Calculated properties

Task: estimate the DFT-r2SCAN result for HfNbCN (I41md).
Answer: cell volume per atom 12 Å^3/atom

Q: What does r2SCAN+rVV10 give for Sr2AsCl (R-3m)?
A: The cell volume per atom is 31 Å^3/atom.

Task: estimate the DD-PBE0 result for CdZnS2 (P3m1) (-1% biaxial strain in the (0001) plane).
Answer: computed VBM–CBM gap 2.5 eV

Q: What does PBEsol+SOC give for FeCo (Amm2) (remark: doubtful)?
A: The magnetic moment is 0.1 μ_B/atom.
Experiment gives FeCo (phase not stated) a saturation moment per atom of 2.4 μB (293 K).

Q: What does WC give for baddeleyite-type TiO2 (+3% equibiaxial strain in (001))?
A: The computed VBM–CBM gap is 2.3 eV.
Experiment gives TiO2 (TiO2(B)) a band gap of 3.0 eV (n-type).

Q: What does vdW-DF2 give for NiAs-type BaO (P63/mmc) ((10-10) in-plane biaxial strain of +2%, no out-of-plane cell relaxation)?
A: The energy difference ΔE with respect to the unstrained lattice is 7.762 meV/atom and the average in-plane stress (σxx + σyy)/2 (tensile > 0) is 2.860 GPa.

Q: What does HISS give for MnPd2Pt (P4/mmm)?
A: The computed VBM–CBM gap is 0.0 eV.

Q: What does PET-OMat-S (machine-learned potential) give for PdNiSi2 (Pmm2) (remark: without LO-TO splitting)?
A: The highest-frequency Γ mode without LO–TO splitting is 374 cm^-1.

Q: What does DFT-r2SCAN give for MnZrF6 (R-3) (at the lattice parameters of MnVF6)?
A: The lowest ω_opt(Γ) (< 0 if imaginary) is 94.67 cm^-1.

Q: What does DFT-r2SCAN give for Cs2SnBrCl3I2 (Fmm2)?
A: The frequency of the highest optical mode at Γ in the computed cell is 277.7 cm^-1 and the formation energy referenced to the I4/mmm phases of Cs2SnBr4I2 and Cs2SnCl4I2 is 2.134 meV/atom.

Q: What does DFT-PBEsol give for RbNaTeCl6 (P312) (-1.2% uniaxial strain along [1-100])?
A: The lowest ω_opt(Γ) (< 0 if imaginary) is 17.66 cm^-1, the direction-averaged optical dielectric constant is 2.892 and the direction-averaged n(0) is 1.700.

Task: estimate the DFT-PBEsol result for MnHfF6 (R-3) (remark: doubtful).
Answer: directionally averaged hole effective mass (harmonic mean) 1.778 m0

Q: What does DFT-r2SCAN give for NbTiAl10 (P312)?
A: The phonon-limited basal-plane resistivity at room temperature is 65.91 micro-ohm cm, the c-axis resistivity due to electron-phonon scattering at room temperature is 62.91 micro-ohm cm, the electron-phonon coupling strength λ is 0.782 and the mean free path of electrons at room temperature is 2.933 nm.

Q: What does OFR2 give for WAs2 (C2/m) (+2% [010] uniaxial strain)?
A: The cell volume per atom is 17 Å^3/atom.

Q: What does DFT-HSE06 give for Fr2Ga2Bi2O (C2/m)?
A: The computed VBM–CBM gap is 0.5 eV.

Task: estimate the DFT-r2SCAN result for PbSi4C5 (I-4m2).
Answer: density ρ 5.405 g cm⁻³, mean NN distance 1.933 Å, a-axis length 3.191 Å, unit cell dimension c 22.90 Å and average Pb-site bond length (4 nearest neighbors) 2.211 Å

Task: estimate the LAK result for NiCo3 (Pm-3m).
Answer: N(E) within ~0.2 eV of EF 0.582 states/eV per atom, average band velocity magnitude at EF 4.324 10⁵ m/s, electron spin polarization in an energy window around EF -63.37 % and maximum atom-resolved spin moment 2.058 μ_B

Task: estimate the DFT-HSE06 result for Cs3ClBr2 (P-3m1).
Answer: a-axis length 5.122 Å, unit cell dimension c 12.56 Å, density ρ 3.456 g cm⁻³ and mean NN distance 3.606 Å

Q: What does DFT-PBEsol give for TiPtAuLi (I-4m2) (on the lattice of TiPtAuCu) (remark: doubtful: the average over energy may be far from the value at the Fermi level itself, and can even change the other way)?
A: The N(E) within ~0.2 eV of EF is 0.438 states/eV per atom.

Task: estimate the DFT-PBEsol result for BeAu2I3Br (Cm) (remark: without LO-TO splitting).
Answer: highest-frequency Γ mode without LO–TO splitting 559 cm^-1

Task: estimate the DFT-HSE06 result for TiAl2 (P2/m).
Answer: computed VBM–CBM gap 0.0 eV

Task: estimate the HISS+SOC result for Hf4ZnAlC2 (P-6m2).
Answer: N(E) within ~0.2 eV of EF 0.325 states/eV per atom

Q: What does DFT-r2SCAN give for AgF2H (P63/mmc) (shear strain of +3% between the [1-100] and [0001] directions)?
A: The lowest ω_opt(Γ) (< 0 if imaginary) is 17.59 cm^-1, the direction-averaged optical dielectric constant is 2.299 and the direction-averaged n(0) is 1.516.

Q: What does DFT-r2SCAN give for LiSi2P3 (Imm2) (shear strain of +0.75% between the [001] and [100] directions)?
A: The lowest ω_opt(Γ) (< 0 if imaginary) is 99.77 cm^-1.